First-principles data

wurtzite magnesium telluride (P6_3mc, no. 186), at 4 gigapascals; PBEsol; lowest optical phonon frequency at Γ (imaginary shown as negative): 23.66 cm-1; average κ_L at 300 K: 1.962 W m-1 K-1; κ_ph(300 K) perpendicular to the c axis: 1.805 W m-1 K-1; lattice thermal conductivity parallel to c (300 K): 2.277 W m-1 K-1; mean phonon thermal conductivity κ_ph at 300 K, excluding phonon-isotope scattering: 1.986 W m-1 K-1
Mg4SnZnO6 (P-3m1, no. 164); PBEsol; mean atomic volume: 10.4 A^3/atom
AlPSiS (P3m1, no. 156); rev-vdW-DF2; elastic stiffness coefficient c13: 12.25 GPa; elastic stiffness coefficient c33: 32.16 GPa; elastic stiffness coefficient c44: 8.18 GPa; Poisson's ratio (Hill): 0.247
GeSi3 (P2/m, no. 10), (010) in-plane biaxial strain of -0.5%; Tersoff (force field); mean atomic volume: 20.5 A^3/atom
HfTaPt10 (C2/m, no. 12); r²SCAN; lattice parameter a: 7.896 angstrom; unit cell dimension b: 8.041 angstrom; c lattice constant: 6.258 angstrom; mass density: 20.35 g/cm3; average nearest-neighbor distance: 2.750 angstrom; conventional-cell β: 108.4 °
boron nitride (Fmm2, no. 42); RPA@r2SCAN; E − E(P63/mmc): -1.24 meV/atom
MgInGaO4 (R3m, no. 160), (0001) in-plane biaxial strain of -3%; PBEsol; mean atomic volume: 11.3 A^3/atom
Al2GeS (I-42d, no. 122); HSE06 (remark: without LO-TO splitting); top zone-centre optical mode: 402 cm-1